First-principles data

According to r²SCAN+rVV10, Y2MnSe4 (Fd-3m) has a K/G of 2.89, a speed of longitudinal sound waves of 4.29 km/s, a shear wave velocity of 2.08 km/s, an average sound speed v_avg of 2.34 km/s, a θD of 231 K and a theoretical minimum κL of 0.52 W/mK.

At the r2SCAN meta-GGA level, HoRh6Ge4 (P-6m2) shows a L* value of 76, a color coordinate a* of 3, a colour coordinate b* of 0.00 and a CIE 1976 a,b chroma of 3.